First-principles data

DFT (LDA) predicts that germanium-doped Hf0.25Zr0.75O2 in the polar Pca2_1 phase, Ge on 3.12% of cation sites (0 GPa, one Zr24Hf7GeO64 quasirandom supercell, spatially uniform +P to −P switching, tetragonal pathway) (remark: the same calculation in r2SCAN+rVV10 missed its lab check; real films switch at far lower fields) has an intrinsic coercive field from the maximum slope of the switching path, forward of 10.4 MV/cm and a theoretical intrinsic coercivity from the steepest slope of the polarization-reversal path, backward of 9.7 MV/cm.
DFT (r2SCAN) predicts that La,Ta-codoped polar orthorhombic ZrO2 (Pca2₁) with 6.25% La and 6.25% Ta on the cation sites (0% biaxially strained (001) film, disorder represented by a single Zr28La2Ta2O64 SQS, concerted polarization flip via Pbcm as the oxygens pass between cations from one side of their plane to the other) (remark: the same calculation in r2SCAN+rVV10 missed its lab check; real films switch at far lower fields) has an intrinsic coercive field from the maximum slope of the switching path, forward of 14.5 MV/cm and a theoretical intrinsic coercivity from the steepest slope of the polarization-reversal path, backward of 14.2 MV/cm.
DFT (r2SCAN) gives Ca,Ta-codoped polar orthorhombic Hf0.5Zr0.5O2 (Pca2₁) with 6.25% Ca and 12.5% Ta on the cation sites (unstressed, one Hf13Zr13Ta4Ca2O64 SQS, uniform polarization inversion, SA-type oxygen displacement across the cation planes, Pbcm structure on the path) (remark: the same calculation in r2SCAN+rVV10 missed its lab check; real films switch at far lower fields) an intrinsic coercive field from the maximum slope of the switching path, forward of 17.7 MV/cm and a theoretical intrinsic coercivity from the steepest slope of the polarization-reversal path, backward of 21.3 MV/cm.
r²SCAN+rVV10 predicts that wurtzite AlN with Ca on 8.33% of the cation sites and Ti on 8.33% of the cation sites ((0001) film at +1% biaxial strain, one quasi-random Al40Ca4Ti4N48 cell, uniform polarization reversal through the layered hexagonal structure) (remark: this method missed its lab check; real films switch at far lower fields) has an intrinsic coercive field from the maximum slope of the switching path, forward of 28.2 MV/cm and a theoretical intrinsic coercivity from the steepest slope of the polarization-reversal path, backward of 27.1 MV/cm.
DFT (LDA) predicts that HfO2 (polar orthorhombic Pca2₁) doped with Y on 6.25% of the cation sublattice and charge-balanced by vacancies on 1.56% of O sites (0% biaxially strained (001) film, disorder represented by a single Hf30Y2O63 SQS, concerted polarization flip via Pbcm as the oxygens pass between cations from one side of their plane to the other) (remark: the same calculation in r2SCAN+rVV10 missed its lab check; real films switch at far lower fields) has an intrinsic coercive field from the maximum slope of the switching path, forward of 19.4 MV/cm and a theoretical intrinsic coercivity from the steepest slope of the polarization-reversal path, backward of 19.1 MV/cm.
DFT (r2SCAN) predicts that HfO2 (polar orthorhombic Pca2₁) doped with Er on 6.25% of the cation sublattice and charge-balanced by vacancies on 1.56% of O sites ((001) epitaxial film, biaxial strain of -2%, alloy modelled by one Hf30Er2O63 SQS, spatially uniform switching via a tetragonal structure) (remark: the same calculation in r2SCAN+rVV10 missed its lab check; real films switch at far lower fields) has an intrinsic coercive field from the maximum slope of the switching path, forward of 16.1 MV/cm and a theoretical intrinsic coercivity from the steepest slope of the polarization-reversal path, backward of 11.6 MV/cm.
r²SCAN+rVV10 gives HfO2 (polar orthorhombic Pca2₁) doped with Sr on 6.25% of the cation sublattice and charge-balanced by vacancies on 3.12% of O sites (-2% biaxially strained (001) film, disorder represented by a single Hf30Sr2O62 SQS, concerted polarization flip via Pbcm as the oxygens pass between cations from one side of their plane to the other) (remark: this method missed its lab check; real films switch at far lower fields) an intrinsic coercive field from the maximum slope of the switching path, forward of 20.3 MV/cm and a theoretical intrinsic coercivity from the steepest slope of the polarization-reversal path, backward of 20.2 MV/cm.
r²SCAN+rVV10 gives polar orthorhombic (Pca21) HfO2 with N on 3.12% of the anion sites and compensating vacancies on 1.56% of the O sites ((111) film at +2% biaxial strain, Hf32O61N2 cell, uniform polarization reversal through the tetragonal structure) (remark: this method missed its lab check; the tetragonal structure is distorted; real films switch at far lower fields) an intrinsic coercive field from the maximum slope of the switching path, forward of 14.1 MV/cm and a theoretical intrinsic coercivity from the steepest slope of the polarization-reversal path, backward of 12.1 MV/cm.
DFT (PBEsol) predicts that Hf0.5Zr0.5O2 (polar orthorhombic Pca2₁) doped with Mg on 6.25% of the cation sublattice and charge-balanced by vacancies on 3.12% of O sites (-2% biaxially strained (111) film, disorder represented by a single Hf15Zr15Mg2O62 SQS, concerted polarization flip via Pbcm as the oxygens pass between cations from one side of their plane to the other) (remark: the same calculation in r2SCAN+rVV10 missed its lab check; real films switch at far lower fields) has an intrinsic coercive field from the maximum slope of the switching path, forward of 21.2 MV/cm and a theoretical intrinsic coercivity from the steepest slope of the polarization-reversal path, backward of 15.9 MV/cm.
DFT (LDA) gives Hf0.5Zr0.5O2 (polar orthorhombic Pca2₁) doped with Zn on 3.12% of the cation sublattice and charge-balanced by vacancies on 1.56% of O sites ((001) layer under equibiaxial strain of +2%, one Zr16Hf15ZnO63 special quasi-random cell, domain-wall-free switching with interchange of spacer and polar sublayers) (remark: the same calculation in r2SCAN+rVV10 missed its lab check; real films switch at far lower fields) an intrinsic coercive field from the maximum slope of the switching path, forward of 22.5 MV/cm and a theoretical intrinsic coercivity from the steepest slope of the polarization-reversal path, backward of 22.3 MV/cm.
r²SCAN+rVV10 predicts that polar orthorhombic (Pca21) HfO2 with S on 1.56% of the anion sites (stress-free, Hf32O63S cell, uniform polarization reversal through the tetragonal structure) (remark: this method missed its lab check; the tetragonal structure is no minimum here, so the path may pass by others; real films switch at far lower fields) has an intrinsic coercive field from the maximum slope of the switching path, forward of 17.4 MV/cm and a theoretical intrinsic coercivity from the steepest slope of the polarization-reversal path, backward of 17.3 MV/cm.
DFT (PBEsol) gives La-doped ferroelectric HfO2 (Pca21, 12.5% cation substitution, 3.12% of O sites vacant for charge compensation) with dopants filling adjacent (001) cation planes one after another (stress-free conditions, Hf28La4O62 computational cell, concerted polarization reversal of the whole cell via the tetragonal state) (remark: the same calculation in r2SCAN+rVV10 missed its lab check; the polar phase is strongly distorted; the tetragonal structure is no minimum here, so the path may pass by others; real films switch at far lower fields) an intrinsic coercive field from the maximum slope of the switching path, forward of 20.9 MV/cm and a theoretical intrinsic coercivity from the steepest slope of the polarization-reversal path, backward of 6.6 MV/cm.